Simulation summary

crystal & symmetry & system & method & remark & result \\
\hline
HfTi2N2 & Immm & under an applied pressure of 10 GPa & DFT (r2SCAN) & - & lowest zone-center optical phonon frequency (negative if imaginary) 159.6 cm-1 \\
CaY2Zn2Au & I4mm & - & DFT (r2SCAN) & - & E_form -0.53 eV atom⁻¹ \\
Ta2AlC MAX phase & P63/mmc & -1% biaxial strain in the (11-20) plane & PET-MAD-S 1.6 (machine-learned potential) & - & ΔE vs. the undeformed cell 2.524 meV/atom; avg. in-plane stress (+ = tension) -2.831 GPa \\
c-BP & - & +2% [110] uniaxial strain, lateral dimensions fixed & GFN1-xTB (tight binding) & - & ΔE vs. the undeformed cell 5.143 meV/atom; uniaxial stress σ (positive in tension) 6.733 GPa \\
TiNbAlC & P-3m1 & - & DFT (r2SCAN) & - & E_form -0.73 eV atom⁻¹ \\
CuSnGe2O6 & R3 & - & rVV10 & without LO-TO splitting & highest phonon wavenumber at q = 0 (without LO–TO splitting) 576 cm-1 \\
Ca4Si2Se7S & Pm & +1.6% equibiaxial strain in (100) & DFT (PBEsol) & - & ΔE vs. the undeformed cell 2.436 meV/atom; avg. in-plane stress (+ = tension) 0.966 GPa \\
AuGeTe4 & C2/m & - & hybrid DFT (HSE06) & - & Θ_D (elastic) 161.6 K \\